Within RPBE on r2SCAN+rVV10 geometries, one Cu atom on free-standing monolayer 1T-SnS2 with one S vacancy in the upper face (remark: not checked against measurements) is found to have an energy barrier for penetration through the sheet from above, measured from the landing site of 1.41 eV and a through-sheet diffusion barrier from below, starting at the landing site of 1.99 eV.

the Co-on-Mo substitutional defect at a C11b MoSi₂ (112)/[11̄0] symmetric tilt boundary (boundary loaded with 4.89 solute atoms per nm²) was studied in r2SCAN + Landauer transport (remark: this method missed its lab check on pure metals' clean boundaries; the functionals differ widely on the added resistance; may not be converged; sensitive to the cell, as the crystal has few channels), where its Δγ_GB (specific resistance change from the clean GB) equals 1.1 fΩ m², its resistance-area product equals 16.0 fΩ m², its average probability of electron reflection equals 67.5 % and its specific Landauer conductance (per unit area) equals 0.04230 ×10¹⁵ S/m².

An O atom (bonded to 3 In and 1 Zn at 1.96 to 2.27 Å) in amorphous indium gallium zinc oxide with an atomic ratio of In:Ga:Zn = 1:1:2 (melt-quench model no. 3, without defects) was studied in HSE06 on r2SCAN geometries (remark: such values missed their lab check; a learned potential made the glass; the sign means little, as η is near 1), where its ¹⁷O C_Q equals 1.47 MHz.

Within transition-state theory on HSE06-D3(BJ)//r2SCAN+rVV10, the reaction SiH3* → SiH2* + H* (decomposition of an adsorbed fragment; the group's H moves to a surface Si atom that is three or more bonds from its site, and its Si atom bonds to a surface Si atom that is bonded to its site) at the two atoms of one dimer (Si-SiH3 and Si-H) on otherwise clean Si(001)-2×1, with one Ge atom just under the site (2.36 nm² cell) (remark: r2SCAN+rVV10 missed its lab check on barriers; a bare dimer is flat rather than buckled in some state; a spin crossing wasn't calculated; a structure isn't fully relaxed; its electronic state is in doubt) is found to have a log10 k (k in s⁻¹) at 400 °C of 4.6, a log10 k (k in s⁻¹) at 600 °C of 6.4, a log10 k (k in s⁻¹) at 800 °C of 7.5 and a log10 k (k in s⁻¹) at 1000 °C of 8.3.

In the lab, AgPt3 (Pm-3m) shows a = 3.9 Å (AuCu3 I type (L1_2)). Within PBEsol, L12 AgPt₃ [Pm3̄m] is found to have a lattice constant a of 3.9399 Å.

Within RPBE//rev-vdW-DF2, the CCHCHC adsorbate on Ru(101̄1) (remark: the same calculation in rev-vdW-DF2 missed its lab check) is found to have a ΔE_form (ref. CH₄(g) and H₂(g)) of 4.29 eV.

the gas-phase ion-pair formation e⁻ + MoF4Cl → MoF4⁺ + Cl⁻ + e⁻ was studied in PBE0-D3(BJ)//ωB97X-D3(BJ) (remark: not checked against measurements), where its 0 K thermochemical limit for the reaction equals 8.61 eV.

Hydrogen trapped by the molybdenum vacancy in AlMo₃ [Pm3̄n] (H coordination: 3 Mo + 1 Al, incl. E_f of the Mo vacancy, μ_H from H₂(g), μ_Mo from elemental Mo) was studied in r2SCAN (remark: not checked against measurements), where its solution energy E_sol excluding zero-point energy equals 2.98 eV and its solution energy E_sol including zero-point energy equals 3.04 eV.